Computed values

Tl3CrSb2Te6 [C2/m] was studied in r2SCAN+rVV10, where its nearest-neighbour bond length d(Cr–Te) equals 2.80 Å, its nearest-neighbour bond length d(Sb–Te) equals 3.06 Å and its nearest-neighbour bond length d(Tl–Te) equals 3.34 Å.
SrAu3Be [P4/nmm, No. 129] was studied in r²SCAN, where its ħω_p (intraband, unscreened) equals 5.50 eV, its lowest of the three principal unscreened plasma energies equals 4.77 eV, its plasmonic quality factor −ε1/ε2 at 633 nm equals 0.50, its solar absorptance αs (opaque) equals 35 %, its visible light transmission (VLT) through a 10 nm film equals 26 % and its width of the hyperbolic region equals 0.00 eV.
MnAuInTe3 [Cmcm, No. 63] was studied in r2SCAN+rVV10, where its In 5p electron count per atom (filled states) equals 1.7, its Te 5s electron count per atom (filled states) equals 1.8, its tellurium 5s band centre (filled states only, Fermi level at zero) equals -11.44 eV, its Te 5p electron count per atom (filled states) equals 4.4 and its tellurium 5p band centre (filled states only, Fermi level at zero) equals -2.94 eV.
Within r²SCAN, Mg2Zn2Ga7 [C2/m, No. 12] is found to have a bulk modulus B0 of 57 GPa.